Computed values

With r²SCAN, we obtain for Al2Co3B2(111) surface in Cmmm, #65 a vacuum work function of 4.93 eV. Calculations on Pd15Mg4Y(113) surface in P4/mmm, #123 with r²SCAN yield a vacuum work function of 4.36 eV.